Simulation summary

Crystal	Space group	Theory	Result
YB3O6	No. 4	r²SCAN	density 4.30 g cm⁻³; formation energy with respect to competing phases 28 meV atom⁻¹; cohesive energy per atom 6.91 eV/atom
Ca3AsN	Pnma	r2SCAN+rVV10	density 3.29 g cm⁻³; formation energy with respect to competing phases -139 meV atom⁻¹; cohesive energy per atom 4.23 eV/atom
K3VS4	No. 62	r2SCAN+rVV10	density 2.29 g cm⁻³; formation energy with respect to competing phases -75 meV atom⁻¹; cohesive energy per atom 3.89 eV/atom
RuPd7	P63/mmc	r²SCAN	density 11.70 g cm⁻³; cohesive energy per atom 4.29 eV/atom; density of states at the Fermi energy 1.009 per eV per atom